## unsupported 8-cation-layer (101) slab cleaved from ferroelectric o-Hf0.5Zr0.5O2 (Pca21), 1:1 replacement of O with NH on both faces, 3 per face per 37 Å² cell, Hf and Zr occupying alternate planes, polar along c
PBEsol on r2SCAN+rVV10 geometries results
remark: not checked against measurements; includes the effect of the field from its faces' net charge; the bare film is only metastable; it may have no barrier to the lower form; only metastable
surface functionalization energy per O replaced by NH (from the bare film, reactant NH3, byproduct H2O, negative if downhill): 0.864 eV

## amorphous In2O3, O atom (neighbours In at 2.07 Å (which has 5 O), In at 2.12 Å (6 O), In at 2.15 Å (6 O); 2.21 Å from the defect) at an O vacancy (charge +2; the missing O was bonded to 3 In; nearest metals In at 2.0 Å, In at 2.1 Å, In at 2.2 Å, In at 3.4 Å and In at 3.6 Å), 1 eV broadening, energy scale calibrated to ZnO's measured peak
LAK with a full core hole on r2SCAN geometries results
remark: such values missed their lab check; a learned potential made the glass
onset energy of the oxygen K-edge NEXAFS spectrum at the 0.25 Mb level: 531.39 eV
O K-edge XAS centroid (528–548 eV): 537.82 eV
O K-edge XANES peak energy (peak 1 of 3): 533.2 eV
energy of the 2nd of 3 maxima in the oxygen K-edge X-ray absorption spectrum: 536.4 eV
O K-edge absorption peak energy (3rd of 3 peaks): 539.6 eV

## Ru60Al15N25 in the amorphous state, melted and then quenched
PBEsol results
remark: its elements have begun to separate, so it may depend on the cell's size; a learned potential made the glass
mass per unit volume: 9.18 g/cm^3

## Si dangling bond backed by two O and one Si near the SiO2/Si(110) interface, 1.4 Å into the amorphous SiO2 from interface 1, total charge 0, reaction: among the atoms of Si• + H2S, a step that breaks S-H and forms Si-H
HSE06 + transition-state theory with a kT/h prefactor results
remark: one path at one site in one model; a more direct path may be much lower; the products have a lower arrangement; not checked against measurements
decadic logarithm of the ZPVE-corrected rate constant of the reverse reaction in s⁻¹ at 125 °C: 9.7
decadic logarithm of the ZPVE-corrected rate constant of the reverse reaction in s⁻¹ at 400 °C: 11.3